DFT results

Q: What does LAK give for Ge2TiSiO8 (Pmmm) (remark: doubtful: it includes the strain energy of another functional's geometry)?
A: The energy relative to the composition-weighted average of GeSiO4 and GeTiO4 in their Pmmm forms is 15.14 meV/atom.